Calculated properties

Within r²SCAN, orthorhombic SrAgScSe$_{2}$S (Cmcm) is found to have a main component V$_{zz}$ of the EFG tensor at S of -1.64 ×10²¹ V/m², an asymmetry parameter η of the S EFG tensor of 0.05, an unsigned quadrupole coupling constant (QCC) of S of 2.74 MHz and a highest NQR transition frequency for S of 1.37 MHz.
Within r²SCAN, rhombohedral Hf$_{2}$AgZn$_{16}$ (R3m) is found to have an interband part of Im ε(ω) at a photon energy of 3 eV of 27 and an interband part of Im ε(ω) at a photon energy of 5 eV of 6.8.